First-principles data

Phosphorus at an interstitial site in trigonal Ni₂Al₃ (P3̄m1) (P takes a site of Al and pushes that atom out, under 1 bar of P2, if no compound forms) was studied in RPBE on rescaled r²SCAN geometries (remark: not checked against measurements), where its base-10 logarithm of the solid solubility of phosphorus at 100 °C in atoms per matrix atom equals -9.1, its base-10 logarithm of the solid solubility of phosphorus at 400 °C in atoms per matrix atom equals -7.1 and its base-10 logarithm of the solid solubility of phosphorus at 800 °C in atoms per matrix atom equals -6.0.
Interstitial P in Pd (Fm-3m) (under 1 bar of P2, if no compound forms) was studied in r²SCAN+rVV10 on rescaled r²SCAN geometries (remark: not checked against measurements; run without spin, though r2SCAN would give the crystal moments; beyond the dilute limit, so only a formal value), where its base-10 logarithm of the solid solubility of phosphorus at 100 °C in atoms per matrix atom equals 25.9, its base-10 logarithm of the solid solubility of phosphorus at 400 °C in atoms per matrix atom equals 12.1 and its base-10 logarithm of the solid solubility of phosphorus at 800 °C in atoms per matrix atom equals 5.8.